Sc2GaAlO6 (R3), neutral Al vacancy, 40-atom cell, from the pure elements | MACE-MPA-0 (machine-learned potential) | E_f: 11.35 eV
BiSb₃Se₄Te₂, neutral Vac_Sb (site 1 of 3) in a sheet, 20-site supercell, all Δμ = 0 relative to the elemental phases | MACE-MPA-0 (machine-learned potential) | E_f: 1.35 eV